## CaTiO₃ perovskite with 2 Gd on Ca sites and 1 calcium vacancy per 8 f.u., lowest arrangement found, stress-free, space group Pm, pseudocubic axes a ≤ b ≤ c
PBEsol on r²SCAN+rVV10 geometries results
remark: not checked against measurements
mean Born dynamical charge of gadolinium in the a direction: 3.71 e
average Gd Born charge Z* parallel to b: 3.76 e
⟨Z*_cc⟩ of Gd: 4.08 e
mean Born dynamical charge of calcium in the a direction: 2.44 e
average Ca Born charge Z* parallel to b: 2.47 e
⟨Z*_cc⟩ of Ca: 2.50 e